First-principles data

Compound & Symmetry & System & Theory & Remark & Result \\
\hline
tetragonal (P42/nmc) phase of ZrO$_2$ doped with Lu on 12.5% of cation sites, with 3.12% of the O sites vacant for charge compensation & - & stress-free, one quasi-random Zr28Lu4O62 cell & r²SCAN & the same calculation in r2SCAN+rVV10 missed its lab check & energy above the polar orthorhombic phase (Pca2_1) -24.9 meV per formula unit \\
amorphous In-Zn oxide (In:Zn = 1:2) & - & In atom (with a share of the trapped electrons; neighbours O at 2.14, 2.19, 2.31 and 2.33 Å; nearest metal Zn at 2.87 Å; 5.55 Å from the defect) at interstitial H (charge -1; as a hydroxyl; nearest metals Zn at 2.4 Å, Zn at 2.5 Å, In at 2.6 Å, In at 2.6 Å and In at 2.8 Å) & LAK on r2SCAN geometries & such values missed their lab check, which had only other elements; a learned potential made the glass; it may ionize in a larger cell; metals trap two of the electrons, and in HSE06 such forms are almost never as stable as charge +1; includes a lasting rearrangement of the glass & ¹¹⁵In nuclear quadrupole coupling constant (C_Q) 214 MHz; quadrupolar asymmetry parameter η$_Q$ 0.40 \\
Ru adatom on free-standing monovacancy graphene (one C atom missing) & - & - & r2SCAN+rVV10 & this method missed its lab check & E$_{ads}$ at the most favorable site, referenced to the isolated atom, positive for binding 8.54 eV; transition-state energy relative to the isolated atom, for passage through the sheet -4.51 eV; energy at the most stable site relative to bulk Ru -1.87 eV; energy relative to bulk Ru at the transition state for passing through 2.16 eV; relative energy of the deepest site (zero: adatom on pristine sheet) -7.10 eV; saddle-point energy for permeation through the sheet, relative to an adatom on the pristine sheet -3.07 eV \\
gas-phase dissociative electron attachment e⁻ + AsMe2Ph → AsMePh⁻ + CH3 & - & - & r2SCAN-D4//ωB97X-D3(BJ) & not checked against measurements & thermochemical onset at 0 K 1.17 eV \\
bare NiSi(010), in the setting Pnma, whose b is the shortest axis & - & C atom (bonded to H and 2 C; one of 2 alike) of intact adsorbed Pt(MeCp)Me3, coverage 0.89 per nm² & PBEsol ΔSCF on r2SCAN+rVV10 geometries & not checked against measurements; the thin slab distorts; the surface is metastable, as it has a lower form; partly dissociated, with a bond stretched by over 18%; at best metastable, as a reacted form is lower & core-level C 1s binding-energy shift (relative to C bonded to H, 2 C and Pt in gaseous Pt(MeCp)Me3, 1.43, 1.43 and 2.33 Å from its heavy neighbours, after adding the adsorbate-free surface's work function) -1.36 eV \\
CTi & Fm$\bar{3}$m, no. 225 & randomly distributed substitutional Cl on C sites, 12.0 per 100 lattice sites, or 24% of the C sites & r2SCAN on PBEsol geometries & - & approximate percentage of the projected density of states at E$_F$ on Ti atoms 93 %; approximate percentage of the projected density of states at E$_F$ on C atoms 6 %; approximate percentage of the projected density of states at E$_F$ on Cl atoms 2 % \\
F-terminated amorphous Al$_2$O$_3$ (7.2 F nm⁻²) & - & surface Al atom (bonded to 4 O and F, and to O of the adsorbate; 1.9 Å below the adsorbate-free surface's top heavy atom) beside intact adsorbed N2O, coverage 0.90 per nm² & HSE06 ΔSCF on r2SCAN+rVV10 geometries & its lab check passed, but had no case like this; one small patch, and a learned potential made the glass; the surface is metastable, as it has a lower form & ΔBE(Al 2p3/2) vs. the substrate peak 0.85 eV \\
polar orthorhombic (Pca21) ZrO2 with Ti on 6.25% of the cation sites & - & (111) film at +1% biaxial strain, one quasi-random Zr30Ti2O64 cell, single domain, axis 1 the long one and 3 along the polarization as counted from fluorite & r2SCAN+rVV10 & not checked against measurements & elastic stiffness coefficient c11 (Voigt notation) 277 GPa; elastic stiffness coefficient c22 (Voigt notation) 359 GPa; elastic stiffness coefficient c33 (Voigt notation) 360 GPa; elastic stiffness coefficient c23 (Voigt notation) 107 GPa; elastic stiffness coefficient c13 (Voigt notation) 66 GPa; elastic stiffness coefficient c12 (Voigt notation) 92 GPa \\
amorphous InGaZnO$_4$ & - & O atom (neighbours Ga at 1.93 Å (which has 5 O), Zn at 2.15 Å (4 O), In at 2.23 Å (6 O), In at 2.23 Å (4 O); 2.47 Å from the defect) at an O vacancy (charge +2; the missing O was bonded to 1 In, 1 Ga and 1 Zn; nearest metals Ga at 2.1 Å, Zn at 2.1 Å, In at 2.5 Å, Ga at 3.0 Å and Zn at 3.4 Å), 1 eV broadening, energy scale calibrated to ZnO's measured peak & LAK with a full core hole on r2SCAN geometries & such values missed their lab check; a learned potential made the glass & E$_{onset}$ (O K-edge, σ = 0.25 Mb) 531.72 eV; absorption-weighted mean photon energy ⟨E⟩ at the O K edge from 528 to 548 eV 538.40 eV; O K-edge XAS peak position (1st of 4 peaks) 533.2 eV; O K-edge XAS peak position (peak 2 of 4) 535.0 eV; position of the 3rd of 4 oxygen K-edge X-ray absorption peaks 540.2 eV; position of the 4th of 4 absorption peaks at the O K edge 544.7 eV \\
amorphous SiO$_2$ with 4.1×10¹⁴ OH/cm² & - & reaction Mo(CO)6 → Mo(CO)5* + CO at a full inhibitor layer of HCOOH (bound by HCOOH + OH* → CHO2* + H2O; 4.1 per nm²), 1.45 nm² cell & optB88-vdW//r2SCAN+rVV10 & not checked against measurements; one patch of a glass that a learned potential made; the separated products may be too high; the slab has a lower form & overall reaction energy, separated reactants to separated products 0.76 eV \\
wurtzite-structure ZnO containing 4.17 at.% lithium and 4.17 at.% indium relative to total cations & - & stress-free, one quasi-random Zn44Li2In2O48 cell & LDA & not checked against measurements & static dielectric constant perpendicular to c at fixed strain 9.56; clamped static relative permittivity along the c axis 10.40 \\
bare ruthenium(0001) & - & inhibitor layer of (dimethylamino)dimethyl(3,3,3-trifluoropropyl)silane (bound by SiMe2(C2H4CF3)(NMe2) → SiC7H15NF3* + ½ H2), 1.57 nm² cell, 0.6 molecules per nm² & r2SCAN+rVV10 & - & work function 4.32 eV \\